Simulation summary

Crystal & Symmetry & Method & Result \\
\hline
Hf₄Rh₅Pt & C2/m, #12 & r2SCAN & L* 76; CIE 1976 a* coordinate -1; b* 4; C* (CIELAB color) 4 \\
AgCr₅S₈ & P2₁/m, #11 & r²SCAN shifted to the HSE06 gap & long-wavelength limit of the optical refractive index n_∞ 3.15; clamped-ion dielectric permittivity ε(∞) 9.90; 589 nm refractive index 3.90; Δn(λ → ∞) 0.106; birefringence at 589 nm 0.313; optical absorption edge at 1 μm⁻¹ (direct transitions only) 1.57 eV \\
K₄InO₃ & P1̄, #2 & r2SCAN & average Bader volume of K 21.6 Å^3; average Bader volume of In 21.5 Å^3; average Bader volume of O 20.7 Å^3 \\
PdCu₂Ag & Cmmm, #65 & r2SCAN & C11 220 GPa; C12 142 GPa; C13 100 GPa; C22 161 GPa; C23 143 GPa; C33 209 GPa \\